Simulation summary

O vacancy near the SiO$_2$/Si$_{0.75}$Ge$_{0.25}$(110) interface, Si$_{0.75}$Ge$_{0.25}$ coherently strained to Si, 2.4 Å into the amorphous SiO2 from interface 1, at a site bonded to 2 Si | HSE (remark: one site in one model; shallow levels aren't counted) | sole stable charge state within the Si$_{0.75}$Ge$_{0.25}$ band gap: 0.00 e